Simulation summary

LC-ωPBE-D3(BJ)/SMD//B3LYP-D4 gives the cleavage of the Si–N bond of the silicon nitride cluster model SiF3-NHSiH3 by H3PO4 in aqueous solution (1 M etchant, 2 more waters treated explicitly, associative channel) (remark: this method missed its lab check; in ωB97M-V/SMD it lies below a neighboring minimum, so is no barrier from that side) a Gibbs energy of the first transition state relative to the separated reactants (Si-O forms, 25 °C) of 30.5 kJ/mol.